Simulation summary

formula & symmetry & method & rigidity modulus [GPa] & E-modulus [GPa] & Poisson's ratio σ & mass density [g/cm^3] & B [GPa] & universal elastic anisotropy index \\
\hline
Ba2Pt6AlAs & R-3m & DFT (r2SCAN) & 29.7 & 81.8 & 0.38 & 11.8 & 113 & 1.2 \\
LiMnO4 (lithium permanganate) & Cmcm & DFT (r2SCAN) & 23.0 & 55.8 & 0.21 & 2.93 & 29.7 & 0.54 \\